Calculated properties

## Ba4Ru4AsP3F4 (I4mm)
vdW-DF-C09 results
remark: doubtful: it includes the strain energy of another functional's geometry
energy of mixing from BaRuPF and BaRuAsF in the P4/nmm structure: -0.055 meV/atom

## Ba2Ru2AsPF2 (Imma)
optB88-vdW results
remark: doubtful: it includes the strain energy of another functional's geometry
energy of mixing from BaRuPF and BaRuAsF in the P4/nmm structure: -0.514 meV/atom